DFT results

## tetragonal InRuZr2 [P4/mmm]
r2SCAN meta-GGA results
E_form: -0.49 eV/atom

## tetragonal ordered Mg0.5Zn0.5Pd [P4/mmm]
DFT-LDA results
E_form: -0.66 eV/atom

## monoclinic AgAuSb4 [P2/m]
HSE06 hybrid DFT results
E_form: 0.07 eV/atom

## rhombohedral CdPb2S5Sn2 [R-3m]
r2SCAN meta-GGA results
E_form: -0.57 eV/atom

## BaSrLaRuO6 [R3]
DFT (PBEsol) results
remark: not the ground state
E_form: -2.44 eV/atom

## cubic AsAuCa2 [Fm-3m]
RPA@r²SCAN results
E_form: -1.00 eV/atom

## trigonal La2Se3Sr [P-3m1]
r2SCAN meta-GGA results
E_form: -2.28 eV/atom

## Y2Co4SiGeAs2 [Amm2]
optB86b-vdW results
remark: doubtful: it includes the strain energy of another functional's geometry
E_form: -0.76 eV/atom